DFT results

compound	symmetry	functional	calculated band gap [eV]
hexagonal BiGaLu2O6	P-6m2	PBE0@PBE	2.8